Computed values

compound & space group & system & method & cubic force at classical thermal amplitudes (% of harmonic) & four-phonon scattering as a percentage of all scattering of heat-carrying phonons & Wigner coherence term as a percentage of total κ_L \\
\hline
Sc3AsTe3 & P63/m & at 300 K & r2SCAN+rVV10 & 19 & 3 & 4 \\
La2MnTiO6 & P21/c & at 300 K & r2SCAN+U & 15 & 6 & 14 \\
ZnSnAsP & I212121, orthorhombic & at a temperature of 600 K & DFT-r2SCAN & 24 & 20 & 1 \\
Ba2UO2(PO4)2 & P-1, triclinic & at a temperature of 300 K & DFT-r2SCAN & 14 & 17 & 23 \\
FeInF6 & R-3, rhombohedral & at a temperature of 300 K & r2SCAN+U & 21 & 13 & 7 \\
Ba5CaTe6 & C2/m, monoclinic & at a temperature of 600 K & r2SCAN+rVV10 & 29 & 17 & 16 \\
Zn3MnFe8O16 & P-4m2, tetragonal & at a temperature of 300 K & r2SCAN+U & 17 & 4 & 3 \\
GdMnO3 & Pnma & at 600 K & r2SCAN+U & 21 & 11 & 20 \\
fluorite-type barium dichloride & - & at a temperature of 300 K & r2SCAN+rVV10 & 24 & 10 & 3 \\
PrV2O6(IO3) & Pbcm, orthorhombic & at a temperature of 600 K & DFT-r2SCAN & 21 & 27 & 49 \\
La2YInO6 & P21/c & at 300 K & DFT-r2SCAN & 16 & 14 & 18 \\
CaGeSeO6 & P312, trigonal & at a temperature of 300 K & DFT-r2SCAN & 11 & 3 & 1 \\
NiSn(PO4)2 & P21/m, monoclinic & at a temperature of 600 K & r2SCAN+U & 17 & 11 & 11 \\
SrBiCuSe3 & P21/m, monoclinic & at a temperature of 300 K & r2SCAN+rVV10 & 24 & 9 & 22 \\
MgZnTe2 & P-4m2, tetragonal & at a temperature of 300 K & r2SCAN+rVV10 & 22 & 21 & 0.00 \\
BaMn(CO3)F2 & P63/m, hexagonal & at a temperature of 300 K & r2SCAN+U & 15 & 15 & 24 \\
matlockite-type BaClF & P4/nmm & at 300 K & DFT-r2SCAN & 21 & 8 & 4 \\
AgSc5S8 & F-43m, cubic & at a temperature of 600 K & DFT-r2SCAN & 28 & 14 & 19 \\
ZrRhBi & F-43m & at 300 K & DFT-r2SCAN & 14 & 4 & 0.00 \\
strontium molybdate(VI) & P21/c, monoclinic & at a temperature of 300 K & DFT-r2SCAN & 15 & 29 & 47 \\
Sm2(CN2)3 & C2/m, monoclinic & at a temperature of 300 K & DFT-r2SCAN & 15 & 12 & 3 \\
SrCuCr2O8 & P-1 & at 300 K & DFT-r2SCAN & 14 & 19 & 28 \\
MgZnNI & Pnma, orthorhombic & at a temperature of 300 K & DFT-r2SCAN & 17 & 13 & 9 \\
B3 beryllium selenide & - & at a temperature of 300 K & DFT-r2SCAN & 16 & 8 & 0.00 \\